First-principles data

FePdNi [No. 187] by r²SCAN+rVV10 -> N(E) within ~0.2 eV of EF 0.766 states/eV per atom, Fermi-surface average of vF 3.711 10⁵ m/s, spin polarisation of the electronic states near the Fermi level -67.72 %, maximum site-projected spin moment 3.133 μB
AuIn2Bi [No. 160] by r²SCAN+D4 -> N(E) within ~0.2 eV of EF 0.377 states/eV per atom, Fermi-surface average of vF 9.169 10⁵ m/s